First-principles data

Sc4AlInN6 [C2/m] / GGA-PBEsol / formation enthalpy -1.52 eV atom⁻¹
Mo2SSe3 [P3m1] / PET-MAD-S 1.6 (machine-learned potential) (remark: doubtful: it includes the strain energy of another functional's geometry) / formation enthalpy -0.79 eV atom⁻¹
zirconium platinum selenide ZrPtSe4, ultrathin sheet / GGA-PBE / formation enthalpy -0.78 eV atom⁻¹
yttrium scandium nitride YScN2 [No. 123] / GGA-PBE / formation enthalpy -1.97 eV atom⁻¹
indium yttrium aluminum nitride In2YAl3N6 [No. 8] / GGA-PBE (remark: doubtful: it includes the strain energy of another functional's geometry) / formation enthalpy -0.81 eV atom⁻¹
indium gallium aluminum sulfide In2GaAlS6 [No. 146] / MACE-MPA-0 (machine-learned potential) / formation enthalpy -0.61 eV atom⁻¹
strontium aluminum zirconium oxide SrAl2ZrO6 [No. 155] / r²SCAN (remark: doubtful: it includes the strain energy of another functional's geometry) / formation enthalpy -3.34 eV atom⁻¹
hafnium tungsten vanadium oxide HfW2VO8 [No. 10] / GGA-PBEsol / formation enthalpy -2.36 eV atom⁻¹